Computed values

| formula | symmetry | system | method | result |
|---|---|---|---|---|
| half-Heusler PtTiGe | - | vanadium replacing Ge, 25% V | PBEsol | calculated gap between filled and empty levels 0.000 eV |
| VP2O7 | P21 | Cr substituting for V, 1 in 4 | HSE06 | calculated gap between filled and empty levels 2.024 eV; net spin moment of the cell 5 μB; largest spin moment on one atom 2.582 μB |
| triclinic Ga7InTe2Se6 | P1 | Sb replacing Te (Sb_Te) (next to 1 Ga and 2 In), 1 in 4 | rVV10 | calculated gap between filled and empty levels 0.000 eV |
| Ag2CO3 | P21/m | Ni substituting for Ag, 1 in 12 | LDA | calculated gap between filled and empty levels 0.000 eV |
| TiZr3Te8 | - | Bi replacing Te (Bi_Te) (next to 1 Ti and 2 Zr) in a sheet, 1 in 24 | HSE06 | calculated gap between filled and empty levels 0.000 eV |
| monoclinic Sn4Ge3Si5 | Pm | - | r²SCAN-L | calculated gap between filled and empty levels 0.000 eV |
| trigonal Hf2S3Se | P3m1 | neutral H interstitial defect (H_i), 24-atom cell | r²SCAN+D3(BJ) | calculated gap between filled and empty levels 0.000 eV |
| NiTeS | - | neutral S vacancy (V_S) in a sheet, 36-atom cell | HISS | calculated gap between filled and empty levels 0.187 eV |
| wurtzite indium mononitride | P6_3mc | - | SCAN+rVV10 | calculated gap between filled and empty levels 0.000 eV |
| rhombohedral GaIn6As2Sb5 | R3m | Al replacing In (Al_In) (site 4 of 6), 4.17% Al | r²SCANh | calculated gap between filled and empty levels 0.000 eV |
| monoclinic AgPdO2 | C2/m | - | optB88-vdW | calculated gap between filled and empty levels 0.154 eV |
| triclinic Nb2AsP | P1 | - | HSE06 | calculated gap between filled and empty levels 0.039 eV |
| Ge11SiC4 | Pm | B substituting for C (site 1 of 4), 1 in 8 | revTPSS | calculated gap between filled and empty levels 0.000 eV |
| monoclinic GaInSb2 | Pm | - | HSE06 | calculated gap between filled and empty levels 0.168 eV |
| monoclinic Sn2Si3C2Ge3 | C2 | - | SCAN+rVV10 | calculated gap between filled and empty levels 0.197 eV |
| CaV2O5 | P21/m | Bi substituting for Ca, 1 in 4 | CAM-B3LYP | calculated gap between filled and empty levels 2.384 eV; net spin moment of the cell 1 μB; largest spin moment on one atom 1.139 μB |